Calculated properties

- RbSrCl3 in No. 127: mBEEF formation enthalpy -2.61 eV atom⁻¹
- CdHgZnS3 in No. 4, (100) surface, 18.1 Å film: r2SCAN conduction band minimum below the vacuum level 4.48 eV
- CaLa2InO in No. 123, neutral In-on-La antisite defect, 30-atom cell, from the pure elements: TM (remark: doubtful: it includes the strain energy of another functional's geometry) energy of formation 1.64 eV
- La2WN4 in No. 70: r2SCAN formation enthalpy -1.41 eV atom⁻¹
- In6GaSn2 in No. 12, (100) surface, 6.2 Å film: r2SCAN computed VBM–CBM gap 0.00 eV
- Nb2Ti3C5 in C2/m, neutral Nb-on-Ti antisite (site 1 of 2), 30-atom cell, from the pure elements: r2SCAN energy of formation 0.75 eV
- Mo15Si2Sb10 in No. 8, close pair: HSE06 (remark: doubtful: it includes the strain energy of another functional's geometry) pair interaction energy (negative = attractive) -0.095 eV
- SrMgNiGa in No. 160: r2SCAN computed VBM–CBM gap 0.00 eV
- MgCd2Se2Te in No. 156, (11-20) surface, 6.6 Å film: PBEsol ionization potential (IP) 5.59 eV
- ilmenite-type ZnTiO3, Mo substituting for Ti, 1 in 8: PBEsol ΔE_sub 4.75 eV
- Fe3Pb2Ge in P-6m2: PBEsol formation enthalpy 0.19 eV atom⁻¹
- RbLiZnSe2 in No. 119: HSE06 computed largest eigenvalue gap in the neighborhood of the Fermi level 2.864 eV, computed gap between the highest occupied and lowest unoccupied levels 2.864 eV